Calculated properties

La2O6RhSc (P21/c), mobile electrons / r²SCAN with spin–orbit coupling / Seebeck coefficient at 900 K and a carrier concentration of 1e+18 cm⁻³: -788 μV/K / Seebeck coefficient at 900 K and a carrier concentration of 1e+19 cm⁻³: -589 μV/K / Seebeck coefficient at 900 K and a carrier concentration of 1e+20 cm⁻³: -391 μV/K / Seebeck coefficient at 900 K and a carrier concentration of 1e+21 cm⁻³: -197 μV/K
IrMgO6Rh2 (R3) / DFT (r2SCAN) / vib. free energy (50 K): 74 meV/atom / vib. free energy (100 K): 73 meV/atom / vib. free energy (200 K): 67 meV/atom / vib. free energy (298 K): 54 meV/atom / vib. free energy (600 K): -20 meV/atom / vib. free energy (1000 K): -172 meV/atom
LuMoO4 (C2/c), 600 K / r²SCAN+U / 50% thermal conductivity accumulation frequency at 100 nm grain size: 79 cm^-1 / 90% thermal conductivity accumulation frequency at 100 nm grain size: 441 cm^-1
Nd2O5S2Ti2 (I4/mmm) / DFT (r2SCAN) / constant-volume specific heat capacity at 298 K: 0.426 kJ/(kg K)